DFT results

crystal; case; functional; remark; vertical absorption energy for exciting an electron from the defect at charge 0 to the conduction band [eV]
bixbyite In₂O₃; Ru incorporated on the In sublattice, indium site having 6 oxygen neighbours, mean distance 2.18 Å, excess of spin-up over spin-down worth 2 μB at charge +1 and 1 μB at charge 0; DD-r²SCAN; such values missed their lab check; 1.35